1. ScFeRh2Al2 (P4/mmm): DFT-r2SCAN formation energy -0.78 eV/atom
2. V4MnFe3 (Im-3m): DFT-r2SCAN formation energy -0.10 eV/atom
3. ZrTi2C (P2/m): DFT-r2SCAN formation energy -0.53 eV/atom
4. Ir2Sb3O6 (P2_1/c), non-spin-polarized: r2SCAN+rVV10 formation energy -0.92 eV/atom
5. molybdenum oxytrichloride (P-42_1m): DFT-HSE06 formation energy -1.26 eV/atom [experimental value: MoOCl3 (phase not stated): formation enthalpy = -623.08 kJ/mol]
6. TiW7 (Im-3m): DFT-r2SCAN formation energy -0.06 eV/atom
7. bismuth vanadate (Ama2): DFT-r2SCAN formation energy -1.96 eV/atom
8. BiGeSe4 (C2/c): r2SCAN+rVV10 formation energy -0.28 eV/atom
9. Fe3Co2Rh (P4/mmm): r2SCAN+rVV10 formation energy -0.21 eV/atom
10. Eu3Dy2Si3 (P4/mmm): DFT-r2SCAN formation energy -0.42 eV/atom
11. Mo2CoNiPt3 (C2/m): DFT-r2SCAN formation energy -0.25 eV/atom
12. WFeBi2 (Cm): r2SCAN+rVV10 formation energy 0.08 eV/atom
13. Hf2PNSe (R-3m): r2SCAN+rVV10 formation energy -1.61 eV/atom
14. Zn3TeSe2O4 (P1): r2SCAN+rVV10 formation energy -1.10 eV/atom
15. Mn3MoN4 (C2/m): DFT-r2SCAN formation energy -0.61 eV/atom
16. NbOF (P2/m): DFT-HSE06 formation energy -2.69 eV/atom
17. LiRhS2 (P-3m1): r2SCANh formation energy -1.04 eV/atom
18. Ba3SnO5 (Immm), no spin: DFT-r2SCAN formation energy -2.60 eV/atom
19. InVTe3 (P2_1/m): r2SCAN+rVV10 formation energy -0.43 eV/atom
20. Bi2PtO6 (P-31c): r2SCAN+rVV10 formation energy -1.01 eV/atom
21. Sc2WN4 (I4/mmm): DFT-r2SCAN formation energy -1.27 eV/atom
22. MoCu3 (P-1): DFT-r2SCAN formation energy 0.04 eV/atom
23. AlSn3Sb3 (Pnma): r2SCAN+rVV10 formation energy 0.08 eV/atom
24. Ga2AlSbTe6 (P1): r2SCAN+rVV10 formation energy -0.32 eV/atom